First-principles data

one added water molecule (whole or as two hydroxyls) in amorphous In-Ga-Zn oxide (In:Ga:Zn = 10:1:1), mean over sites beside voids
functional: DFT-r2SCAN
remark: a learned potential made the glass; not checked against measurements, and a related check on crystals missed
E_2OH − E_molecule: -0.76 eV

amorphous In-Ga oxide (In:Ga = 1:1), In atom (bonded to 6 O; 3.52 Å from the defect) at an O vacancy holding two H (charge +2; as one H on metal and a hydroxyl; the missing O was bonded to 1 In and 2 Ga; nearest metals Ga at 1.6 Å, In at 2.1 Å, Ga at 2.7 Å, Ga at 3.0 Å and In at 3.2 Å)
functional: HSE06 on r2SCAN geometries
remark: such values missed their lab check, which had only other elements; a learned potential made the glass
C_Q(¹¹⁵In): -271 MHz

Hf(NEtMe)4 adsorbed on amorphous SiO2 with 4.1 OH per nm², coverage 0.69 per nm², reacted: HfC12H33N4 (with H from the surface, on O)
functional: ωB97M-V//r2SCAN+rVV10
remark: the same calculation in r2SCAN+rVV10 missed its lab check; one small patch, and a learned potential made the glass; the surface is metastable, as it has a lower form; other products may be lower
reactive adsorption energy relative to the gas-phase molecule (negative = exothermic): -2.86 eV

amorphous MoO3 with 4.1 × 10¹⁴ OH/cm² (model of Mo native oxide), reaction butanal → C4H7O* + H* (by C-H scission), 1.46 nm² cell, gas at 10 Pa
functional: transition-state theory on HSE06-D3(BJ)//r2SCAN+rVV10
remark: r2SCAN+rVV10 missed its lab check on sticking probabilities; from a constrained structure, not a true saddle; its electronic state is in doubt; one patch of a glass that a learned potential made; with estimated vibrations
log10 k_fwd (k_fwd in s⁻¹, adsorbed reactant) at 250 °C: -9.8